compound; space group; case; functional; remark; bond distance r_Si–O (bond with the largest elongation, ε_tensile = 30%) [angstrom]; bond distance r_Si–O (bond with the largest elongation, ε_tensile = 31.2%) [angstrom]; bond distance r_Si–O (bond with the largest elongation, ε_tensile = 31.9%) [angstrom]
trigonal silica; P3_121; trigonal α-quartz lattice, stretched along [2-1-13], other strains unconstrained; r2SCAN; the indices depend on the axes' setting, which may be turned 180° about c from the usual one; 1.821; 1.834; 1.845